Computed values

formula	symmetry	case	method	remark	result	experiment
Ca<sub>2</sub>PtSi	P2<sub>1</sub>/m, monoclinic	-	r2SCAN meta-GGA	-	V/N 25 Å³/atom	-
tungsten phosphide	P-6m2, hexagonal	-	r2SCAN meta-GGA	-	formation energy per atom -0.4 eV per atom	-
Co<sub>2</sub>Pt	I4/mmm, tetragonal	-	r2SCAN meta-GGA	-	formation energy per atom -0.1 eV per atom	-
Ca<sub>2</sub>ZnN<sub>2</sub>	I4/mmm, tetragonal	v<sub>N</sub><sup>0</sup>, N-rich	r2SCAN meta-GGA	-	E<sub>form</sub> 2.0 eV	-
Fe<sub>2</sub>VAl	Fm-3m, cubic	-	the RPA on formation and cohesion (on r²SCAN's orbitals)	-	formation energy in the random phase approximation -0.36 eV per atom	-
Co<sub>3</sub>Si (20-21)	P6<sub>3</sub>/mmc, hexagonal	-	r2SCAN meta-GGA	-	surface energy γ 2.0 J m-2	-
Mn6ZnGaN2	Fm-3m	(100) surface	r2SCAN meta-GGA	on the Mn2ZnGa side of (100), next to Mn	r2SCAN H<sub>2</sub>(g) dissociative chemisorption barrier 0.28 eV; DFT-r2SCAN transition-state energy for bond cleavage in H<sub>2</sub> 0.28 eV	-
CaMgBi	I4/mmm, tetragonal	-	r²SCAN+rVV10	-	elongation of the Wulff shape 1; Wulff shape flatness 1.337; area fraction of the dominant facet family in the Wulff shape 33 %; mean specific surface energy of the Wulff polyhedron 0.68 J m-2; 5 nm particle formation energy -0.568 eV per atom; degree of sphericity of the equilibrium crystal habit 0.90	-
La3Sb2P	P-3m1	(10-12) surface	r²SCAN+rVV10	-	surface energy γ 0.7 J m-2	-
Hf<sub>3</sub>SiN<sub>2</sub> (10-10)	P6<sub>3</sub>/mmc, hexagonal	-	RPBE	-	RPBE molecular adsorption energy of N<sub>2</sub> -0.54 eV	-
Zr<sub>27</sub>PTe<sub>26</sub>	P-6m2, hexagonal	-	r2SCAN meta-GGA	-	formation energy per atom -1.0 eV per atom	-
chromium tribromide	R-3, rhombohedral	-	r²SCAN+rVV10	-	net magnetic moment μ 0.8 μB/atom	saturation moment per atom = 0.75 μB (BiI3 type, saturation magnetization, easy axis c)